At the r2SCAN+U+rVV10 level, triclinic (NH$_{4}$)$_{2}$Mn(H$_{2}$P$_{2}$O$_{7}$)$_{2}$·2H$_{2}$O (P$\bar{1}$) shows a NN H–O separation of 0.98 Å, a NN N–H separation of 1.03 Å, a NN P–O separation of 1.50 Å and a NN Mn–O separation of 2.15 Å.
According to r2SCAN+rVV10, monoclinic NaSeS$_{2}$ (C2/c) has a NN Se–S separation of 2.15 Å and a NN Na–S separation of 2.84 Å.
According to DFT-r2SCAN, orthorhombic Hf$_{2}$Zn$_{3}$Ga (Fmmm) has a shortest Zn–Zn distance of 2.44 Å, a NN Zn–Ga separation of 2.47 Å, a NN Hf–Zn separation of 2.90 Å and a NN Hf–Ga separation of 2.92 Å.
At the r2SCAN+U level, Mg14MnCrO16 (Pmmm) shows a NN Mg–O separation of 2.01 Å, a NN Cr–O separation of 2.05 Å and a NN Mn–O separation of 2.11 Å.
According to DFT-r2SCAN, CsCl-type cadmium oxide has a NN Cd–O separation of 2.50 Å.
According to DFT-r2SCAN, V2Ga3Al4 (C2/m) has a NN V–Ga separation of 2.61 Å, a shortest Ga–Ga distance of 2.62 Å and a shortest Al–Al distance of 2.64 Å.
At the r2SCAN+U level, monoclinic Sr$_{2}$NpPuO$_{6}$ (P2$_{1}$/c) shows a NN Np–O separation of 2.24 Å, a NN Pu–O separation of 2.24 Å and a NN Sr–O separation of 2.50 Å.
According to r2SCAN+U, monoclinic Li$_{4}$CoFe$_{3}$(PO$_{4}$)$_{4}$ (Pm) has a NN P–O separation of 1.52 Å, a NN Co–O separation of 2.06 Å, a NN Fe–O separation of 2.06 Å and a NN Li–O separation of 2.07 Å.
According to DFT-r2SCAN, LaMg2Pd (Cmcm) has a NN Mg–Pd separation of 2.81 Å and a NN La–Pd separation of 2.95 Å.
According to DFT-r2SCAN, Ca2YNi4Ga2 (C2/m) has a NN Ni–Ga separation of 2.40 Å, a NN Y–Ni separation of 2.80 Å and a NN Ca–Ni separation of 2.87 Å.
According to r2SCAN+rVV10, monoclinic CaLaY$_{2}$Te$_{4}$ (P2/m) has a NN Y–Te separation of 3.06 Å, a NN Ca–Te separation of 3.15 Å and a NN La–Te separation of 3.20 Å.
At the DFT-r2SCAN level, MnFe3Rh4 (P4/mmm) shows a NN Fe–Rh separation of 2.59 Å and a NN Mn–Rh separation of 2.62 Å.
At the r2SCAN+U level, triclinic MnCr$_{2}$Ti$_{3}$(PO$_{4}$)$_{6}$ (P1) shows a NN P–O separation of 1.48 Å, a NN Ti–O separation of 1.86 Å, a NN Mn–O separation of 2.03 Å and a NN Cr–O separation of 2.07 Å.
At the DFT-r2SCAN level, rhombohedral Hf$_{2}$Mn$_{3}$Al (R$\bar{3}$m) shows a shortest Mn–Mn distance of 2.58 Å, a NN Mn–Al separation of 2.59 Å and a NN Hf–Mn separation of 3.00 Å.
At the r2SCAN+rVV10 level, monoclinic PS$_{2}$ (P2$_{1}$) shows a shortest S–S distance of 2.07 Å and a NN P–S separation of 2.12 Å.
At the DFT-r2SCAN level, tetragonal Eu$_{2}$ZnSi$_{2}$O$_{7}$ (P$\bar{4}$2$_{1}$m) shows a NN Si–O separation of 1.60 Å, a NN Zn–O separation of 1.94 Å and a NN Eu–O separation of 2.54 Å.
At the r2SCAN+rVV10 level, triclinic Ag$_{3}$Br$_{2}$Cl$_{2}$ (P$\bar{1}$) shows a NN Ag–Cl separation of 2.57 Å and a NN Ag–Br separation of 2.66 Å.
According to DFT-r2SCAN, orthorhombic Ca$_{3}$CuGe$_{2}$ (Pnma) has a NN Cu–Ge separation of 2.47 Å and a NN Ca–Cu separation of 2.95 Å.
According to DFT-r2SCAN, orthorhombic Gd$_{3}$VO$_{7}$ (C222$_{1}$) has a NN V–O separation of 1.76 Å and a NN Gd–O separation of 2.23 Å.
At the DFT-r2SCAN level, monoclinic Ag$_{4}$AuSb (Pm) shows a shortest Ag–Ag distance of 2.87 Å, a NN Ag–Au separation of 2.90 Å and a NN Ag–Sb separation of 2.98 Å.
At the DFT-r2SCAN level, La2Ga3Si (Fmmm) shows a NN Ga–Si separation of 2.42 Å and a NN La–Ga separation of 3.30 Å.
At the DFT-r2SCAN level, BaAl2GeO6 (C2/c) shows a NN Ge–O separation of 1.73 Å, a NN Al–O separation of 1.76 Å and a NN Ba–O separation of 2.74 Å.
According to r2SCAN+U, orthorhombic Rb$_{2}$Np$_{2}$O$_{7}$ (Imma) has a NN Np–O separation of 1.83 Å and a NN Rb–O separation of 2.75 Å.
At the DFT-r2SCAN level, orthorhombic IrPdZn$_{6}$ (Pmm2) shows a shortest Zn–Zn distance of 2.56 Å, a NN Ir–Zn separation of 2.60 Å and a NN Pd–Zn separation of 2.63 Å.
At the r2SCAN+U level, triclinic Li$_{2}$MnO$_{2}$F (P$\bar{1}$) shows a NN Mn–O separation of 1.92 Å, a NN Li–F separation of 1.98 Å and a NN Li–O separation of 2.10 Å.
According to r2SCAN+rVV10, monoclinic K$_{3}$AlS$_{3}$ (C2/m) has a NN Al–S separation of 2.22 Å and a NN K–S separation of 3.02 Å.
According to r2SCAN+rVV10, monoclinic Ag$_{3}$Br$_{2}$Cl$_{3}$ (Cm) has a NN Ag–Cl separation of 2.47 Å and a NN Ag–Br separation of 2.59 Å.
At the DFT-r2SCAN level, tetragonal Mg$_{2}$PdCu (P4/mmm) shows a NN Mg–Cu separation of 2.72 Å and a NN Mg–Pd separation of 2.72 Å.
At the DFT-r2SCAN level, tetragonal Hf$_{6}$AlSn (P4/mmm) shows a NN Hf–Al separation of 3.05 Å, a shortest Hf–Hf distance of 3.05 Å and a NN Hf–Sn separation of 3.07 Å.
At the r2SCAN+U level, monoclinic iron orthotitanate (C2/c) shows a NN Ti–O separation of 1.95 Å and a NN Fe–O separation of 2.00 Å.
According to DFT-r2SCAN, hexagonal Mg$_{2}$In (P$\bar{6}$2m) has a NN Mg–In separation of 2.95 Å.
According to r2SCAN+rVV10, monoclinic RhAsS$_{4}$ (C2/m) has a NN As–S separation of 2.34 Å and a NN Rh–S separation of 2.35 Å.